Calculated properties

Pb11GaSn4Te16 in Cm by HSEsol => net magnetization 0.00 μ_B/atom
MgB2O4 in P21/c by DFT-r2SCAN => enthalpy of formation -2.72 eV atom⁻¹
In3VO6 (111) surface in Ia-3, on: cation by r2SCAN+U => cation-site CO adsorption energy -0.53 eV
Ag2In2Se3S in C2, Pt-on-In substitution by r2SCAN+rVV10, against HSE06's band edges => position of the defect's donor level below E_CBM 0.86 eV, acceptor CTL w.r.t. VBM 0.96 eV, ionisation energy of the defect's deepest level with respect to the closer band edge 0.31 eV
Zn3O(SO4)2 (001) surface in C2/c by r2SCAN+rVV10 => specific surface energy 0.72 J m-2
Mg2NiIrO6 in P21/c by DFT-r2SCAN => compression modulus 157 GPa
zircon (ZrSiO4) by r2SCAN0 => net magnetization 0.00 μ_B/atom
Sc6IrAg5 in Cmmm by DFT-r2SCAN => enthalpy of formation -0.42 eV atom⁻¹